zinc-blende ZnTe, H in an interstitial position (H_i), charge +1, C3v symmetry by PBEsol at r2SCAN's lattice → H-Te bond distance at the defect in the 64-site cell with one k-point 1.709 Å